Simulation summary

H–Si(100)(2×1) with one Si–H bond per dimer atom, band of the C-C stretch of CH bonded to two C and Ru (the higher in wavenumber of 2 such; 2 modes per cell) at the reacting site after the step Si-H* + RuCp2 → Si-Ru(C5H5)* + CpH, cell covering 1.2 square nanometres; rev-vdW-DF2 (remark: the product may have lower forms); intensity-weighted mean harmonic frequency 1337 cm^-1